* HfZr3NbN5 (Imm2): r²SCAN formation energy per atom -1.83 eV atom⁻¹
* Sn2Au4La3 (C2/m, No. 12): r2SCAN+SOC (remark: doubtful: it includes the strain energy of another functional's geometry) formation energy per atom -0.94 eV atom⁻¹
* Co12Ir3RuNb8 (R-3m, No. 166): SevenNet-l3i5 (machine-learned potential) formation energy per atom -0.24 eV atom⁻¹
* PdNi4Co5Fe2 (C2/m, No. 12): HSE (remark: doubtful: it includes the strain energy of another functional's geometry) formation energy per atom -0.15 eV atom⁻¹
* AlGaAu2Ba (I-4m2, No. 119): GGA-PBEsol formation energy per atom -0.60 eV atom⁻¹
* Ag4GeSb3Te8 (R-3m, No. 166): DFT-LDA formation energy per atom -0.07 eV atom⁻¹
* In2Cu3 (P-3m1, No. 164): HSE (remark: doubtful: it includes the strain energy of another functional's geometry) formation energy per atom -0.03 eV atom⁻¹
* VMo3Se7Te (Cm, No. 8): rVV10 formation energy per atom -0.53 eV atom⁻¹